1. clean Ge(100)-p(2×2) with buckled dimers, reaction H2O → OH* + H* (dissociative adsorption), 1.28 nm² cell: r²SCAN+rVV10 length of the newly formed H-Ge bond in the product 1.53 Å, length of the newly formed O-Ge bond in the product 1.81 Å